Computed values

formula, functional, remark, result
one Cr atom on free-standing monolayer 1T-SnS2 with one S vacancy in the upper face, RPBE on r2SCAN+rVV10 geometries, "not checked against measurements; a trap on the path costs more to leave; from below, a trap on the path costs more to leave", "through-layer migration barrier for an atom landing on the upper face, relative to its landing site 0.28 eV; crossing barrier from the lower face to the upper face, with the landed adatom as initial state 0.73 eV"
"Ag adatom on free-standing bicrystalline graphene with a pentagon-heptagon tilt boundary, θ = 21.8°", RPBE on r2SCAN+rVV10 geometries, not checked against measurements, "ΔE‡ for passage through the sheet, relative to the landing site 7.48 eV"
"single Rh atom on a free-standing 1H-MoS2 sheet one layer thick, with one S vacancy on its upper face, stretched 6% biaxially", rev-vdW-DF2 on r2SCAN+rVV10 geometries, not checked against measurements; leaving the opening costs more, "through-layer migration barrier for an atom landing on the upper face, relative to its landing site 1.35 eV; crossing barrier from the lower face to the upper face, with the landed adatom as initial state 1.36 eV"
Cd adatom on a free-standing 1H-TaS2 monolayer with a V_S2 column vacancy (top and bottom S of the same column missing), RPBE on rev-vdW-DF2 geometries, not checked against measurements, "ΔE‡ for passage through the sheet, relative to the landing site 2.78 eV"
one Ga atom on free-standing monolayer 1H-TaS2 with one S vacancy in the upper face, RPBE on rev-vdW-DF2 geometries, not checked against measurements, "through-layer migration barrier for an atom landing on the upper face, relative to its landing site 3.54 eV; crossing barrier from the lower face to the upper face, with the landed adatom as initial state 3.72 eV"
one Ga atom on free-standing graphene with a trivacancy, r2SCAN+rVV10, not checked against measurements; the path didn't fully converge; a trap on the path costs more to leave; leaving the opening costs more, "ΔE‡ for passage through the sheet, relative to the landing site 0.14 eV"
one W atom on free-standing monolayer 1H-WSe2 with a vacancy of one W and all its six Se neighbours, HSE06+rVV10 on r2SCAN+rVV10 geometries, not checked against measurements; the empty opening is metastable; leaving the opening costs more, "ΔE‡ for passage through the sheet, relative to the landing site 0.69 eV"
one Re atom on free-standing graphene with a divacancy whose 4 rim atoms each carry one H, RPBE on r2SCAN+rVV10 geometries, "not checked against measurements; a trap on the path costs more to leave; the highest hop lies on one face, not in the crossing; assumes that the spin changes freely; leaving the opening costs more", "ΔE‡ for passage through the sheet, relative to the landing site 0.52 eV"